First-principles data

r²SCAN gives La2RuPdN (P4/mmm) an electrons per atom (filled shells, La 5d) of 1.9, a band centre from the Fermi level (filled shells, La 5d) of -2.34 eV, an electrons per atom (filled shells, La 4f) of 0.2, a band centre from the Fermi level (filled shells, La 4f) of -2.07 eV, an electrons per atom (filled shells, Ru 4d) of 6.9 and a band centre from the Fermi level (filled shells, Ru 4d) of -2.27 eV.
r²SCAN gives TiPdZn (P4/nmm) an electrons per atom (filled shells, Ti 3d) of 2.9, a band centre from the Fermi level (filled shells, Ti 3d) of -1.42 eV, an electrons per atom (filled shells, Pd 4d) of 9.4, a band centre from the Fermi level (filled shells, Pd 4d) of -3.73 eV, an electrons per atom (filled shells, Zn 3d) of 10 and a band centre from the Fermi level (filled shells, Zn 3d) of -7.73 eV.